| formula | symmetry | method | remark | result |
|---|---|---|---|---|
| CoFe₄Sb₄ | I4/m, No. 87 | GGA-PBEsol | - | formation energy 0.01 eV/atom |
| K3AuS2 | R32 | MACE-MPA-0 (machine-learned potential) | without LO-TO splitting | highest zone-center phonon frequency 336 cm-1 |